Computed values

crystal	space group	method	direct-transition absorption onset at α = 1 × 10⁴ cm⁻¹ [eV]	calculated absorption onset energy minus bandgap [eV]	direct-transition absorption onset at α = 10 × 10⁴ cm⁻¹ [eV]	direct-transition absorption coefficient α(589 nm) [per μm]	limiting efficiency of a 0.5-micrometre-thick solar cell based on the direct absorption spectrum [%]
AgPuF5	C2/c	r2SCAN shifted to the HSE06 gap	2.94	0.06	3.18	0.00	5.3
CaAl2TiO6	C2/c	r2SCAN shifted to the HSE06 gap	5.71	0.09	6.11	0.00	0.0
Sr3Ce(CO3)3(PO4)	R3m	r2SCAN+U shifted to the HSE06 gap	6.76	2.01	8.21	0.00	0.0
LiMgAlH6	P321	r2SCAN shifted to the HSE06 gap	5.23	0.69	5.76	0.00	0.0
LiTaCl6	P-31m	r2SCAN+rVV10 shifted to the HSE06 gap	3.99	0.23	4.25	0.00	0.0
C11H11N3S2	P-1	r2SCAN+rVV10 shifted to the HSE06 gap	3.78	0.10	3.91	0.00	0.3
Tl2Cu2NiF6	C2/m	r2SCAN+U shifted to the HSE06 gap	3.30	0.26	4.03	0.00	2.1
Rb2Zr(PO4)2	P-3	r2SCAN shifted to the HSE06 gap	6.49	0.10	6.56	0.00	0.0